In2AlP2Sb(100) slab [Imm2], t_film = 6.3 Å; PBEsol+D3(BJ); ionization energy 4.86 eV
tetragonal thallium monoselenide(101) slab, t_film = 8.1 Å; DFT (r2SCAN); mean distance to the nearest neighbour 2.747 Å; distance between the film's outermost nuclei 6.273 Å; shortest distance between two atoms 2.495 Å